- low-cristobalite SiO2(101) carrying 4.9 single (non-geminal) silanols per nm², HfCl4 adsorbed, surface cell area 1.63 nm²: transition-state theory on r2SCAN+rVV10 (remark: not checked against measurements) Arrhenius Ea for molecular desorption at 250 °C 1.10 eV, lg(A/s⁻¹) for desorption of the undissociated molecule, T = 250 °C 17.9, log10 of the rate coefficient for molecular desorption in s⁻¹ at 150 °C 4.8, log10 of the rate coefficient for molecular desorption in s⁻¹ at 250 °C 7.3, log10 of the rate coefficient for molecular desorption in s⁻¹ at 350 °C 9.0, log10 of the rate coefficient for molecular desorption in s⁻¹ at 450 °C 10.2